{"formula": "Ca4PtAu", "sg": "P4/mmm", "case": "(101) surface, 12.1 Å film", "xc": "PBEsol", "electronic density of states near the Fermi level (within about 0.2 eV) [states/eV per atom]": 0.351}
{"formula": "Ca3FeN3", "sg": "Cmcm", "case": "(010) surface, 9.9 Å film", "xc": "HSE06", "IP [eV]": 2.72}
{"formula": "rhombohedral BiFeO3", "case": "Hf atom occupying a Bi lattice site (Hf_Bi), substituted fraction x = 1/6", "xc": "PBEsol", "remark": "doubtful", "net spin magnetization integrated over the cell [Bohr magnetons]": 0.069, "largest on-site spin moment [Bohr magnetons]": 3.520}
{"formula": "SrNi3Si2", "sg": "No. 194", "case": "neutral Si vacancy defect (v_Si), pure-element reservoirs, 36-atom supercell", "xc": "r2SCAN", "E_f [eV]": 2.90}
{"formula": "YTl2InBr6", "sg": "No. 146", "case": "Cd atom occupying a Tl lattice site (Cd_Tl) (site 2 of 2), substituted fraction x = 1/6", "xc": "LDA", "remark": "doubtful: it includes the strain energy of another functional's geometry", "substitution energy E_sub [eV]": 1.42}
{"formula": "Hf9Zr13Ta2N24", "sg": "No. 157", "case": "dopants close together", "xc": "HSE06", "electronic density of states near the Fermi level (within about 0.4 eV) [states/eV per atom]": 0.216}
{"formula": "Ba2NbIrO6", "sg": "No. 225", "case": "Y atom occupying a Ba lattice site (Y_Ba), substituted fraction x = 1/6", "xc": "vdW-DF-cx", "remark": "doubtful: it includes the strain energy of another functional's geometry", "substitution energy E_sub [eV]": 1.48}
{"formula": "ZnAg", "sg": "No. 227", "xc": "HSE12", "calculated band gap [eV]": 0.00, "measured": "ZnAg (phase not stated): band gap 0 eV (metallic, no gap)"}
{"formula": "GaAlBN3", "sg": "Cmc21", "case": "neutral N vacancy (site 1 of 3), 24-atom cell", "xc": "r2SCAN", "calculated HOMO-LUMO energy gap ΔE_HL [eV]": 0.000}
{"formula": "Zr3NbN3", "sg": "Cmcm", "xc": "r2SCAN", "average volume per atom [Å3/atom]": 13.3}
{"formula": "Rh7Pt", "sg": "No. 71", "xc": "r2SCAN", "electronic density of states near the Fermi level (within about 0.4 eV) [states/eV per atom]": 1.414}
{"formula": "BeSnPAs", "sg": "No. 9", "case": "neutral P vacancy defect (v_P), pure-element reservoirs, 32-atom supercell", "xc": "r2SCAN+SOC", "remark": "doubtful: it includes the strain energy of another functional's geometry", "E_f [eV]": 2.17}
{"formula": "Mg2AuAl", "sg": "No. 69", "xc": "r2SCAN", "average nearest-neighbor distance around Au (CN = 12) [Å]": 2.923}
{"formula": "SnAs", "sg": "No. 194", "xc": "PBEsol", "average volume per atom [Å3/atom]": 23.7}
{"formula": "TbFe4Al8", "sg": "No. 139", "xc": "PBEsol", "electronic density of states near the Fermi level (within about 0.4 eV) [states/eV per atom]": 1.043, "spin polarization near the Fermi level [%]": -59.32, "largest on-site spin moment [Bohr magnetons]": 5.929}
{"formula": "KGaH2", "sg": "Cmcm", "case": "(001) surface, 18.0 Å film", "xc": "r2SCAN-L", "IP [eV]": 2.70}
{"formula": "Au5Ag2Al", "sg": "No. 55", "case": "(100)-oriented surface, 14.0 Å thick", "xc": "MGGAC", "vacuum work function [eV]": 4.53}
{"formula": "K3HWOS4", "sg": "No. 31", "case": "Se atom occupying a S lattice site (Se_S) (site 2 of 3), substituted fraction x = 1/16", "xc": "PBEsol", "substitution energy E_sub [eV]": 0.40}
{"formula": "Zr4AlC2Sb", "sg": "No. 187", "xc": "r2SCAN", "E_f [eV atom⁻¹]": -0.85}
{"formula": "InGa3Se4", "sg": "No. 25", "case": "P atom occupying a Se lattice site (P_Se) (site 2 of 4), substituted fraction x = 1/16", "xc": "HSE06+D3(BJ)", "remark": "doubtful: it includes the strain energy of another functional's geometry", "substitution energy E_sub [eV]": 1.99}
{"formula": "Sc2InN3", "sg": "No. 47", "case": "Al atom occupying an In lattice site (Al_In), substituted fraction x = 1/4", "xc": "optB86b-vdW", "remark": "doubtful: it includes the strain energy of another functional's geometry", "substitution energy E_sub [eV]": -2.76}
{"formula": "Mo2C", "sg": "No. 166", "case": "(11-20)-oriented surface, 10.4 Å thick", "xc": "HISS", "remark": "doubtful: it includes the strain energy of another functional's geometry", "specific surface energy [J m⁻²]": 3.63}
{"formula": "PdNiGe2", "sg": "No. 11", "case": "(010)-oriented surface, 7.0 Å thick", "xc": "r2SCAN", "⟨d_NN⟩ [Å]": 2.351, "vertical distance between the film's topmost and bottommost nuclei [Å]": 5.236, "min. internuclear distance [Å]": 2.280}
{"formula": "Sc3Pt2Ga3", "sg": "No. 189", "case": "(10-10)-oriented surface, 12.2 Å thick", "xc": "mTASK", "remark": "doubtful", "vacuum work function [eV]": 2.85}
{"formula": "Ba2Pd6SiAs", "sg": "R-3m", "case": "(11-20) surface, 10.0 Å film", "xc": "LDA", "remark": "doubtful: it includes the strain energy of another functional's geometry", "specific surface energy [J m⁻²]": 1.15}
{"formula": "Ga2SeS", "sg": "No. 160", "case": "freestanding sheet, 1 monolayer", "xc": "rev-vdW-DF2", "calculated band gap [eV]": 2.14}
{"formula": "SrPt3Si2", "sg": "No. 194", "xc": "PBEsol", "E_f [eV atom⁻¹]": -0.86}
{"formula": "Pd5Ni2", "sg": "No. 139", "xc": "PBEsol+DMFT", "largest screened d-shell local moment in the paramagnetic phase [Bohr magnetons]": 0.576, "maximum short-time (τ = 0) d-shell moment [Bohr magnetons]": 1.069, "effective mass enhancement": 1.802}
{"formula": "K3BiO4", "sg": "P-1", "case": "(010) surface, 12.3 Å film", "xc": "HISS+SOC", "calculated band gap [eV]": 3.57}
{"formula": "Co2Al5", "sg": "No. 194", "case": "Sn atom occupying an Al lattice site (Sn_Al) (next to 10 Al and 3 Co), substituted fraction x = 1/20", "xc": "r2SCAN", "electronic density of states near the Fermi level (within about 0.4 eV) [states/eV per atom]": 0.264}
{"formula": "Cs2AgAuF6", "sg": "No. 139", "xc": "SevenNet-l3i5+D3(BJ) (machine-learned potential)", "E_f [eV atom⁻¹]": -1.86}
{"formula": "Ruddlesden-Popper Sr2TiO4", "sg": "No. 139", "case": "Br atom occupying an O lattice site (Br_O) (next to 1 Ti), substituted fraction x = 1/20", "xc": "HSE06", "remark": "doubtful", "net spin magnetization integrated over the cell [Bohr magnetons]": 0.500, "largest on-site spin moment [Bohr magnetons]": 0.222}